{"formula": "Sc2SeTe2", "sg": "P-6m2", "case": "neutral Sc vacancy (3-fold site), 35-atom supercell, referenced to the pure elements", "xc": "MACE-MPA-0 (machine-learned potential)", "formation energy [eV]": 2.37}
{"formula": "WMo2S6", "sg": "Cm", "case": "sheet, 2 layers", "xc": "PBE+D3(BJ)", "cleavage energy [J/m²]": 0.56}
{"formula": "Ga5AlN6", "sg": "P31m", "case": "C substituting for N (site 3 of 3), 5.56% C", "xc": "PBE", "remark": "doubtful: the moment doesn't fit the electron count, so bands are partly filled on this k-mesh", "computed widest gap near the Fermi level [eV]": 1.786, "computed gap between filled and empty levels [eV]": 0.000}
{"formula": "wurtzite BP", "case": "neutral H interstitial defect, 72-site supercell", "xc": "r2SCAN", "largest spin moment on one atom [μB]": 0.184}
{"formula": "θ-Al2Cu", "sg": "I4/mcm", "case": "(101) surface, 7.5 Å film", "xc": "PBE", "computed band gap [eV]": 0.00, "experimental value": "bulk Al2Cu (Al2Cu type, I4/mcm): band gap 0 eV (a metal, no gap)"}
{"formula": "MoP4", "sg": "C2/c", "case": "(001) surface, 10.8 Å film", "xc": "PBE", "density of states within about 0.2 eV of the Fermi level [states/eV per atom]": 0.301}
{"formula": "B2 FeCo", "case": "(110)-oriented surface, film 8.0 angstroms in thickness", "xc": "PBE", "work function [eV]": 4.87}
{"formula": "hexagonal close-packed Ti", "case": "(10-10)-oriented surface, film 12.7 angstroms in thickness", "xc": "PBE", "work function [eV]": 3.88, "experimental value": "Ti (P63/mmc): work function 4.1 eV (approximate value, photoelectric threshold)"}